crystal, theory, valence band offset ΔE_v (positive if lower in BaZr₀.₅Sn₀.₅O₃) [eV], calculated E_g(La₀.₅Bi₀.₅LuO₃) [eV], calculated E_g(BaZr₀.₅Sn₀.₅O₃) [eV]
La₀.₅Bi₀.₅LuO₃/BaZr₀.₅Sn₀.₅O₃ heterojunction grown on LaLuO₃(001), a dielectric-dependent hybrid + spin-orbit coupling, 1.156, 3.992, 6.369